Compound & Symmetry & Case & Method & Remark & Result \\
\hline
Hg$_3$Cd$_5$Se$_6$Te$_2$ & P1 & arsenic-for-tellurium substitution (AsTe) (next to 2 Cd and 2 Hg), 1 in 4 & rVV10 & doubtful: it includes the strain energy of another functional's geometry & substitution energy 1.12 eV \\
Ni$_4$Co$_3$Fe$_3$ & P3m1 & copper-for-nickel substitution (CuNi) (next to 3 Fe and 9 Ni), 25% Cu & DFT (PBEsol) & - & lattice constant a 2.463 Å; lattice constant c 20.33 Å; mean distance from the doped site to its 12 nearest neighbours 2.497 Å; change in volume per atom 0.815 % \\
Zn$_2$Cu$_2$Au$_2$Pd & C2/m & - & vdW-DF3-opt2 & doubtful: it includes the strain energy of another functional's geometry & formation energy -0.19 eV/atom \\
Sn$_5$Ge$_4$Si & Cm & antimony-for-tin substitution (SbSn) (site 5 of 5), 4% Sb & HSE06 hybrid DFT & - & density of states within about 0.4 eV of the Fermi level 0.127 states/eV per atom \\
SnHgSe & Cmme & neutral antisite selenium on the tin sublattice (SeSn), 24-atom cell & rev-vdW-DF2 & doubtful: the cell's symmetry or starting geometry may have kept it from a lower structure & mean outward shift of the defect site's first shell of neighbours 0.001 Å; largest shift of a host atom 0.542 Å \\
eta2-AlCu & C2/m & Bi substituting for Al (next to 5 Al and 6 Cu), 1 in 15 & rev-vdW-DF2 & - & density of states within about 0.4 eV of the Fermi level 0.250 states/eV per atom \\
Ru2Ir2CuAl3 & R-3m & - & PET-OMat-S (machine-learned potential) & - & volume 13.5 Å³/atom \\
GaIr$_2$Sr$_2$Si & P4mm & - & vdW-DF-cx & - & calculated band gap 0.00 eV \\
Bi$_3$LiO$_4$At$_2$ & Amm2 & (110) face, 7.9 Å film & DFT (PBEsol) & - & ionization energy 4.42 eV \\
CoRuCaSi$_2$ & I$\bar{4}$m2 & (100) face, 6.0 Å film & PBEsol+DMFT & - & largest lasting moment of a d shell in the paramagnet 0.492 μB; largest instantaneous moment of a d shell 1.413 μB; mass enhancement of the quasiparticles 1.405 \\
Ti$_4$O$_5$ & I4/m & tantalum-for-titanium substitution (TaTi), 25% Ta & LAK & - & density of states within about 0.4 eV of the Fermi level 0.393 states/eV per atom \\
KCuS & Pnma & Pb substituting for Cu, 1 in 8 & HSE06 hybrid DFT & - & calculated widest gap near the Fermi level 1.149 eV; calculated gap between filled and empty levels 0.804 eV; net spin moment of the cell 1 μB; largest spin moment on one atom 0.198 μB \\